First-principles data

When an O vacancy near the interface of amorphous Y2O3 on amorphous SiO2 (4.3 Å into the amorphous SiO2 from interface 1, at a site bonded to 2 Si) is calculated with r2SCAN (remark: one site in one model; not converged with the cell's size; the same calculation in HSE06 missed its lab check), the +2/0 trap level above the valence band edge of amorphous Y2O3 is 0.92 eV.